tetragonal PbC₄O₄ [I4₁/amd], neutral C vacancy defect (Vac(C)) (3-fold site), 36-atom host supercell / mBEEF / total spin moment ms of the cell 2 Bohr magnetons / largest on-site spin moment 0.833 Bohr magnetons
orthorhombic NaNb₃O₈ [Pmmn], Cl replacing O (Cl(O)) (site 4 of 5), 1 out of 32 / LDA (remark: doubtful) / total spin moment ms of the cell 0.321 Bohr magnetons / largest on-site spin moment 0.071 Bohr magnetons
monoclinic CaAl₂O₄ [P2₁/m], Sc replacing Ca (Sc(Ca)), 1 out of 4 / mTASK / total spin moment ms of the cell 1 Bohr magnetons / largest on-site spin moment 0.851 Bohr magnetons
orthorhombic ScNiAlO₄ [Imma], neutral O vacancy defect (Vac(O)) (2-fold site), 28-atom host supercell / r2SCAN+rVV10 (remark: not the ground state) / total spin moment ms of the cell 8 Bohr magnetons / largest on-site spin moment 1.667 Bohr magnetons
ScAgTiS4 [Imma], Sb substituting for Ti, 1 in 4 / LDA (remark: doubtful) / total spin moment ms of the cell 0.005 Bohr magnetons / largest on-site spin moment 0.000 Bohr magnetons
cubic CuBC₄N₄ [P4̄3m], In replacing Cu (In(Cu)), 1 out of 4 / r2SCAN / total spin moment ms of the cell 2 Bohr magnetons
cubic CsBaIrH₆ [F4̄3m], neutral native Ba interstitial (Baᵢ), 72-atom host supercell / PBEsol / total spin moment ms of the cell 2 Bohr magnetons / largest on-site spin moment 0.061 Bohr magnetons
rhombohedral RbInBiH [R3m], neutral H vacancy defect (Vac(H)), 32-atom host supercell / LDA (remark: doubtful: the moment doesn't fit the electron count, so bands are partly filled on this k-mesh) / total spin moment ms of the cell 0.670 Bohr magnetons / largest on-site spin moment 0.242 Bohr magnetons